the RPA on formation and cohesion (on r2SCAN's orbitals) run on tetragonal LaMgGaTe4 (I-4, no. 82) finished: RPA energy of formation ΔEf = -1.02 eV/atom
the RPA on formation and cohesion (on r2SCAN's orbitals) run on tetragonal Be2SiON2 (I-4m2, no. 119) finished: RPA energy of formation ΔEf = -1.90 eV/atom, RPA atomization energy per atom = 5.71 eV/atom
the RPA on formation and cohesion (on r2SCAN's orbitals) run on tetragonal HfNi6Si (P4/mmm, no. 123) finished: RPA energy of formation ΔEf = -0.39 eV/atom, RPA atomization energy per atom = 4.94 eV/atom
the RPA on formation and cohesion (on r2SCAN's orbitals) run on trigonal Sc2VN3 (P-3m1, no. 164) finished: RPA energy of formation ΔEf = -1.72 eV/atom